Calculated properties

We ran HSE06 on r2SCAN geometries on an O atom (bonded to 1 In and 2 Ga; 2.84 Å from the defect) at an O vacancy with one H 3.9 Å away (charge -1; as H on metal; the missing O was bonded to 1 In, 2 Ga and 1 Zn; the metals nearest to the vacant site are Ga at 1.8 Å, In at 2.0 Å, In at 2.2 Å, Zn at 2.5 Å and In at 3.2 Å) in amorphous In-Ga-Zn oxide (In:Ga:Zn = 1:2:1) (remark: such values missed their lab check; a learned potential made the glass; the structure isn't a minimum in HSE06; metals trap two of the electrons, and in HSE06 such forms are almost never as stable as charge +1) and found that its ¹⁷O quadrupole coupling C_Q (eQV_zz/h) is 5.11 MHz. We ran LAK on r2SCAN geometries on an O atom (bonded to 1 In and 2 Ga; 2.91 Å from the defect) at an O vacancy (charge +2; the missing O was bonded to 3 Ga; nearest metals Ga at 2.2 Å, Ga at 2.3 Å, Ga at 2.3 Å, Ga at 3.4 Å and In at 3.4 Å) in amorphous In-Ga oxide (In:Ga = 1:5) (remark: such values missed their lab check; a learned potential made the glass) and found that its ¹⁷O quadrupole coupling C_Q (eQV_zz/h) is 5.50 MHz. We ran HSE06 on r2SCAN geometries on an O atom (bonded to 1 In, 1 Ga and 2 Zn; 2.72 Å from the defect) at an O vacancy holding one H (charge -1; as H on metal; the missing O was bonded to 1 In and 3 Zn; nearest metals Zn at 1.7 Å, Zn at 1.9 Å, In at 2.0 Å, Zn at 2.1 Å and Zn at 3.3 Å) in amorphous multicomponent oxide with In, Ga and Zn cations in a mole ratio of 3:1:2 (remark: such values missed their lab check; a learned potential made the glass; it may ionize in a larger cell; metals trap two of the electrons, and in HSE06 such forms are almost never as stable as charge +1) and found that its ¹⁷O quadrupole coupling C_Q (eQV_zz/h) is 2.46 MHz. When an O atom (bonded to 1 In and 2 Ga; 2.97 Å from the defect) at an O vacancy holding one H (charge -1; as H on metal; the missing O was bonded to 1 In, 1 Ga and 1 Zn; nearest metals In at 1.7 Å, Ga at 1.8 Å, Ga at 2.7 Å, Ga at 3.1 Å and In at 3.7 Å) in amorphous In-Ga-Zn oxide (In:Ga:Zn = 3:2:1) is calculated with LAK on r2SCAN geometries (remark: such values missed their lab check; a learned potential made the glass; metals trap two of the electrons, and in HSE06 such forms are almost never as stable as charge +1; includes a lasting rearrangement of the glass), the ¹⁷O quadrupole coupling C_Q (eQV_zz/h) is 4.92 MHz.